Formula, Symmetry, Functional, "Energy of CO on one atom less that at its best other site, in the RPA [eV]"
3C-Ag (111), -, the study of adsorption in the RPA (on RPBE's orbitals and structures), -0.21
Ba2PdGeSi2 (100), "P21, No. 4", the study of adsorption in the RPA (on RPBE's orbitals and structures), 0.00